[RS-DDH] lithium hexafluorosilicate in P-31m, #162: calculated smallest direct gap = 14.52 eV
[N12-SX] BeHg2Zn2Se5 in I-4m2, +2.4% uniaxial strain along [100]: calculated smallest direct gap = 1.317 eV